Calculated properties

formula & space group & system & method & remark & result \\
\hline
NbO$_{8}$TaY$_{2}$ & C2, monoclinic & +1.5% axial strain along [001] at fixed cross-section & HSE06 & - & theoretical minimum vertical band gap 5.495 eV \\
Y2Ga3N5 & I4/mmm & - & PET-OMat-S (machine-learned potential) & - & ΔE$_{f}$ -0.64 eV atom⁻¹ \\
Ca2SeTe & R-3m & -3% biaxial strain in the (10-10) plane & PET-OMAD-S (machine-learned potential) & - & strain energy 14.21 meV atom⁻¹; mean in-plane normal stress in the tension-positive convention -2.800 GPa \\
CdO$_{2}$Zn & P-4m2, tetragonal & - & HSE06 & - & theoretical electronic band gap 1.45 eV \\
GePt$_{4}$Si$_{3}$ & R3m, rhombohedral & - & vdW-DF-C09 & - & ΔE$_{f}$ -0.47 eV atom⁻¹ \\
BrFeNiP & - & 2D sheet, +1.6% in-plane uniaxial strain perpendicular to the shortest lattice vector & PBEsol & - & density of states N(E) averaged over approximately E$_{F}$ ± 0.2 eV 0.633 states/eV per atom; strain energy 1.680 meV atom⁻¹; uniaxial stress (tension positive) 1.026 N/m \\
CrOPdSe & Pm, monoclinic & - & LDA & - & ΔE$_{f}$ -0.76 eV atom⁻¹ \\
zinc-blende GeSi & - & - & AM05 & doubtful: it includes the strain energy of another functional's geometry & ΔE (vs. R-3m phase) 4.74 meV atom⁻¹ \\
BInPSb & P3m1, trigonal & - & PBE & - & lowest zone-centre optic mode frequency (negative when imaginary) 56.92 cm^-1 \\
As$_{4}$Ba$_{8}$H$_{2}$O & I4/mmm, tetragonal & - & PBEsol & - & bulk elastic modulus 40 GPa \\
Br$_{4}$LaNd & - & 2D sheet, ε$_{biax}$ = +1.5% in plane & PBEsol & - & mean nearest-neighbour (NN) spacing 3.124 Å; geometric thickness (center to center of the outermost atoms) 3.393 Å; d$_{min}$(Br–first shell) 3.123 Å; longest Br–X distance (X = first-shell neighbor) 3.731 Å \\
Cu$_{7}$Ni & Fm-3m, cubic & - & EAM (force field) & - & Hill-averaged shear modulus G$_{H}$ 54.38 GPa; aggregate Young's modulus Y (VRH) 144.0 GPa; elastic tensor component C$_{11}$ 174.8 GPa; elastic tensor component C$_{12}$ 117.5 GPa; elastic tensor component C$_{44}$ 83.40 GPa; Poisson's ratio from the Hill-averaged bulk and shear moduli 0.324 \\
EuNaZn$_{2}$ & P4/mmm, tetragonal & - & SevenNet-l3i5 (machine-learned potential) & not the ground state & elastic tensor component C$_{44}$ 13.96 GPa; Poisson's ratio from the Hill-averaged bulk and shear moduli 0.277; polycrystalline P-wave velocity 2.568 km s⁻¹; polycrystalline shear wave velocity 1.426 km s⁻¹; Debye characteristic temperature from elastic data 161.2 K \\
AuGaO$_{6}$Zr$_{2}$ & Pmm2, orthorhombic & - & PBEsol & - & crystal density 6.657 g/cm3; mean nearest-neighbour (NN) spacing 2.009 Å; lattice parameter along the a axis 3.604 Å; b 9.251 Å; c-axis lattice parameter 4.078 Å; mean distance between the gallium site and the 6 closest atoms 2.347 Å \\
Ca$_{3}$F$_{8}$Fe & Cmcm, orthorhombic & - & PBE+U & - & largest single-site spin moment (m$_{max}$) 3.790 μB \\
BiCl3 & - & sheet & WC & - & theoretical electronic band gap 3.35 eV \\